{"compound": "Si vacancy close to the SiO2/strained Si0.75Ge0.25(110) interface (in-plane lattice constant of Si)", "system": "d_int = 4.7 Å in Si0.75Ge0.25 (interface #1), 1NN shell: 1 Ge, 3 Si", "method": "HSE06", "remark": "one site in one model; this method missed its lab check", "ε(0/-1) − E_VBM, Si0.75Ge0.25 [eV]": 0.64, "CTL (0/-1) depth below the Si0.75Ge0.25 CBM [eV]": 0.26, "(0/-1) charge transition level above the VBM of amorphous SiO2 [eV]": 4.46, "E_C − E_t (0/-1, a-SiO2) [eV]": 3.02, "ε(-1/-2) − E_VBM, Si0.75Ge0.25 [eV]": 0.85, "CTL (-1/-2) depth below the Si0.75Ge0.25 CBM [eV]": 0.05}